Calculated properties

Pb5Au2O8 [I4/mmm] by PBEsol => elastic constant C44 24.88 GPa, Poisson's ratio (Hill average) 0.387